1. F6Li2NaZn (No. 15): r2SCAN absolute difference between majority- and minority-spin VBM energies 0.37 eV, opposite-spin conduction band edge above the CBM 7.05 eV
2. Cr2NiO24P6Ti3 (No. 1): r²SCAN+U absolute difference between majority- and minority-spin VBM energies 2.09 eV, opposite-spin conduction band edge above the CBM 0.02 eV
3. AgCoF3 (No. 2): r²SCAN+U absolute difference between majority- and minority-spin VBM energies 0.22 eV, opposite-spin conduction band edge above the CBM 0.15 eV
4. NpIBrF (R3m): r²SCAN+rVV10 absolute difference between majority- and minority-spin VBM energies 1.00 eV, opposite-spin conduction band edge above the CBM 0.72 eV
5. O3PuRb2 (No. 12): r²SCAN+U absolute difference between majority- and minority-spin VBM energies 1.34 eV, opposite-spin conduction band edge above the CBM 1.15 eV
6. CoK4O8P2 (No. 12): r²SCAN+U absolute difference between majority- and minority-spin VBM energies 0.02 eV, opposite-spin conduction band edge above the CBM 1.40 eV
7. C16H22N8NiO10 (No. 2): r²SCAN+rVV10 absolute difference between majority- and minority-spin VBM energies 0.06 eV, opposite-spin conduction band edge above the CBM 0.00 eV
8. CaF6U (No. 225): r²SCAN+U absolute difference between majority- and minority-spin VBM energies 4.11 eV, opposite-spin conduction band edge above the CBM 0.63 eV
9. AgCrP2Se6 (No. 5): r²SCAN+rVV10 absolute difference between majority- and minority-spin VBM energies 0.07 eV, opposite-spin conduction band edge above the CBM 0.69 eV
10. Ba2UCmO6 (Fm-3m): r²SCAN+U absolute difference between majority- and minority-spin VBM energies 1.44 eV, opposite-spin conduction band edge above the CBM 0.22 eV
11. MnNiO6Te (No. 102): r²SCAN+U absolute difference between majority- and minority-spin VBM energies 0.15 eV, opposite-spin conduction band edge above the CBM 1.11 eV
12. SrHgNpBr6 (P312): r²SCAN+rVV10 absolute difference between majority- and minority-spin VBM energies 0.10 eV, opposite-spin conduction band edge above the CBM 0.71 eV
13. Cs2Li2S4U (No. 12): r²SCAN+rVV10 absolute difference between majority- and minority-spin VBM energies 1.52 eV, opposite-spin conduction band edge above the CBM 0.83 eV
14. O4TiV (No. 12): r²SCAN+U absolute difference between majority- and minority-spin VBM energies 2.05 eV, opposite-spin conduction band edge above the CBM 0.36 eV
15. O12Re2Tm5 (No. 12): r2SCAN absolute difference between majority- and minority-spin VBM energies 0.32 eV, opposite-spin conduction band edge above the CBM 0.18 eV
16. BiF8K2 (No. 12): r2SCAN absolute difference between majority- and minority-spin VBM energies 0.47 eV, opposite-spin conduction band edge above the CBM 0.07 eV